CuNpO4 (#14) was studied in r²SCAN, where its mh* (17° from a*) equals 2.5 m_e, its mh* (∥ b) equals 3.4 m_e and its mh at 17° to [001] equals 4.5 m_e.
Within r2SCAN+rVV10, Pb2GeS4 (#14) is found to have a Bader partial charge averaged over Pb sites of 1.12 e, a Bader partial charge averaged over Ge sites of 1.42 e and a Bader partial charge averaged over S sites of -0.91 e.
Within r2SCAN+rVV10, K2CeAg2Se4 (C2/m) is found to have a Bader partial charge averaged over K sites of 0.81 e, a Bader partial charge averaged over Ag sites of 0.21 e, a Bader partial charge averaged over Ce sites of 1.83 e and a Bader partial charge averaged over Se sites of -0.97 e.
Within r²SCAN, Ra2ZnGe2O7 (P-421m) is found to have a 2p-projected electron count per O site in the occupied bands of 5.2 and a VBM-referenced center of mass of the occupied O 2p partial DOS of -1.90 eV.
Within r²SCAN, Ba2SrMg3 (#123) is found to have a Drude plasma energy ħΩ_p of 3.69 eV, a Fermi velocity vF (rms) of 5.32 ×10⁵ m/s, a λ × ρ0 of 20.1 ×10⁻¹⁶ Ω m², a minimum plasma energy ħω_p of 3.36 eV, a largest intraband plasma frequency of 3.84 eV and a resistivity–mean free path product along the best axis of 18.1 ×10⁻¹⁶ Ω m².
letovicite (N3H13S2O8) was studied in r2SCAN+rVV10, where its hole effective mass at 8° from [10−1] equals 17 m_e, its hole mass 22° off the ab-plane normal equals 39 m_e and its mh* (∥ b) equals 42 m_e.
Rb5US6 (#12) was studied in HSE06, where its theoretical band gap equals 0.19 eV.
Within r²SCAN, ErS2 (#14) is found to have an elastic modulus c46 of 2.4 GPa.
Within r2SCAN+rVV10, BiGaO3 (#148) is found to have a formation energy from the elements of -1.68 eV atom⁻¹.
Within r²SCAN, Mg2RhPt (#225) is found to have an ε2^inter(3 eV) of 9.7 and an ε2^inter(5 eV) of 5.6.
ScTiCu4ZnAl (#123) was studied in r²SCAN, where its 3d-projected electron count per Zn site in the occupied bands equals 10, its centre of gravity of the occupied Zn 3d states with respect to the Fermi energy equals -7.31 eV, its 3p-projected electron count per Al site in the occupied bands equals 2.9 and its centre of gravity of the occupied Al 3p states with respect to the Fermi energy equals -3.00 eV.
Mn3Pd4Sn (I4/mmm) was studied in r²SCAN, where its mean atoms-in-molecules (AIM) basin volume for Mn equals 11.6 Å^3, its mean atoms-in-molecules (AIM) basin volume for Pd equals 18.1 Å^3 and its mean atoms-in-molecules (AIM) basin volume for Sn equals 17.2 Å^3.